Simulation summary

| Crystal | Symmetry | Functional | Plasma energy in r2SCAN [eV] | Resistivity at 300 K of a square wire 8 nm wide in r2SCAN [μΩ cm] | Phonon-limited resistivity at 77 K by Ziman's formula [μΩ cm] | Rise of the phonon-limited resistivity with temperature at 300 K in r2SCAN [% per K] | Drude lifetime of the electrons at 300 K in r2SCAN [fs] | Ratio of the highest to the lowest resistivity by direction in r2SCAN |
|---|---|---|---|---|---|---|---|---|
| Pd5TlSe | #123 | DFT (r2SCAN) | 3.45 | 42.9 | 5.81 | 0.35 | 13.5 | 1.36 |